## GaTlF6 [R-3], Hg-for-Tl substitution, 1 in 4
r²SCAN results
substitution energy: 3.6 eV

## B11 AgTi [P4/nmm], vanadium-for-Ti substitution, 1 in 16
GGA-PBEsol results
substitution energy: 0.7 eV

## Pd2Si [P31m], Na-for-Si substitution (site 2 of 2), 1 in 9
HSE06 results
substitution energy: 2.0 eV

## chalcopyrite CuBSe2 [I-42d], Pt-for-Cu substitution, 1 in 10
mBEEF results
remark: doubtful: it includes the strain energy of another functional's geometry
substitution energy: 1.5 eV

## Ti2Zr3Mg [P4/mmm], Ag-for-Mg substitution, 1 in 4
r²SCAN results
substitution energy: 0.0 eV

## V2ScB6 [P6/mmm], Zr-for-vanadium substitution, 1 in 12
SevenNet-0 (machine-learned potential) results
substitution energy: -0.5 eV

## MoTa5N6 [P31m], As-for-N substitution (next to 5 Ta), 1 in 18
PET-OMat-S (machine-learned potential) results
substitution energy: 5.9 eV

## wurtzite-stannite Cu2MgSiS4, Ag-for-Mg substitution, 1 in 4
r²SCAN results
substitution energy: 2.9 eV

## MnInCu2Se4 [I-42m], Ti-for-Mn substitution, 1 in 4
r2SCAN+rVV10 results
remark: doubtful: it includes the strain energy of another functional's geometry
substitution energy: -1.0 eV

## InGa3N2As2 [R3m], C substituting for N (next to 3 Ga and 1 In), 1 in 8
PET-MAD-S 1.6 (machine-learned potential) results
substitution energy: 1.1 eV

## Al3Ta5C [P-31m], In-for-Al substitution, 1 in 18
r2SCAN+SOC results
substitution energy: 1.3 eV

## In4SnMgS8 [R3m], Pb-for-In substitution (6-fold site), 1 in 8
GGA-PBEsol results
substitution energy: 0.5 eV

## B4P2AsSb [Cm], S-for-As substitution, 1 in 4
revTPSS results
remark: doubtful: it includes the strain energy of another functional's geometry
substitution energy: 1.1 eV

## BiRh2La5 [Fmmm], Sb-for-Bi substitution, 1 in 4
r2SCAN+rVV10 results
substitution energy: -0.5 eV

## MgTe [R3m], Se substituting for Te (site 1 of 3), 1 in 21
GGA-PBEsol results
substitution energy: -0.7 eV

## BiTlNaCs [R3m], Se-for-Bi substitution, 1 in 8
SCAN+rVV10 results
remark: doubtful: it includes the strain energy of another functional's geometry
substitution energy: -1.7 eV